Ca3PbS4 (R-3m) by optB86b-vdW → density ρ 4.00 g cm⁻³, formation energy ΔE_cp relative to the most competing phases 13 meV per atom
Fe5B3 (I4/mcm) by r2SCAN meta-GGA → density ρ 7.21 g cm⁻³, formation energy ΔE_cp relative to the most competing phases 11 meV per atom, E_coh per atom 5.47 eV atom⁻¹, DOS(E_F) 0.46 per eV per atom
Cu2CdSiTe2S2 (C2) by r2SCAN meta-GGA → density ρ 5.25 g cm⁻³, formation energy ΔE_cp relative to the most competing phases 58 meV per atom, E_coh per atom 3.40 eV atom⁻¹
CoP (Pnma) by r²SCAN+rVV10 → density ρ 6.65 g cm⁻³, E_coh per atom 4.80 eV atom⁻¹, DOS(E_F) 0.308 per eV per atom [lab value: density 6.24 g/cm³ (MnP type)]
NaCaPt2Ge (Cc) by r2SCAN meta-GGA → density ρ 8.56 g cm⁻³, formation energy ΔE_cp relative to the most competing phases -20 meV per atom, E_coh per atom 4.48 eV atom⁻¹, DOS(E_F) 0.22 per eV per atom
Sr2Ag2Al (Fdd2) by revTPSS → density ρ 5.16 g cm⁻³, DOS(E_F) 0.81 per eV per atom
Y8BiSc7O24 (P-1) by r²SCAN0 → density ρ 5.39 g cm⁻³, formation energy ΔE_cp relative to the most competing phases 63 meV per atom
NaCeS2 (R-3m) by r2SCAN meta-GGA → density ρ 3.79 g cm⁻³, formation energy ΔE_cp relative to the most competing phases -81 meV per atom, E_coh per atom 4.83 eV atom⁻¹